Zn2InSbO6 in R3
functional: DFT (r2SCAN)
root-mean-square displacement of Zn along one axis at 298 K: 0.084 Å
root-mean-square displacement of In along one axis at 298 K: 0.064 Å
root-mean-square displacement of Sb along one axis at 298 K: 0.056 Å
root-mean-square displacement of O along one axis at 298 K: 0.079 Å

CrMnCoO4 in No. 91
functional: r2SCAN+U
root-mean-square displacement of Co along one axis at 298 K: 0.055 Å
root-mean-square displacement of Mn along one axis at 298 K: 0.071 Å
root-mean-square displacement of Cr along one axis at 298 K: 0.059 Å
root-mean-square displacement of O along one axis at 298 K: 0.069 Å

Mn3Ge in No. 59
functional: DFT (r2SCAN)
root-mean-square displacement of Mn along one axis at 298 K: 0.082 Å
root-mean-square displacement of Ge along one axis at 298 K: 0.076 Å

Be2CdSe3 in No. 43
functional: DFT (r2SCAN)
root-mean-square displacement of Cd along one axis at 298 K: 0.112 Å
root-mean-square displacement of Be along one axis at 298 K: 0.102 Å
root-mean-square displacement of Se along one axis at 298 K: 0.089 Å

Al2CaC2 in No. 164
functional: DFT (r2SCAN)
root-mean-square displacement of Ca along one axis at 298 K: 0.071 Å
root-mean-square displacement of Al along one axis at 298 K: 0.060 Å
root-mean-square displacement of C along one axis at 298 K: 0.065 Å

Sr2SbH in No. 129
functional: r2SCAN+rVV10
root-mean-square displacement of Sr along one axis at 298 K: 0.104 Å
root-mean-square displacement of Sb along one axis at 298 K: 0.096 Å
root-mean-square displacement of H along one axis at 298 K: 0.156 Å

Sn2O5S in No. 114
functional: DFT (r2SCAN)
root-mean-square displacement of Sn along one axis at 298 K: 0.121 Å
root-mean-square displacement of S along one axis at 298 K: 0.114 Å
root-mean-square displacement of O along one axis at 298 K: 0.140 Å

Ca5In2P6 in Pbam
functional: DFT (r2SCAN)
root-mean-square displacement of Ca along one axis at 298 K: 0.099 Å
root-mean-square displacement of In along one axis at 298 K: 0.093 Å
root-mean-square displacement of P along one axis at 298 K: 0.092 Å